compound & space group & system & functional & mean lateral strain ε$_{lat}$ [%] \\
\hline
chalcopyrite CuGaS$_2$ & - & uniaxial strain ∥ [110]: -2% & HSE06 & 0.456 \\
CoAl$_3$ & P6$_3$/mmc & uniaxial strain ∥ [0001]: +2.25% & r2SCAN & -0.228 \\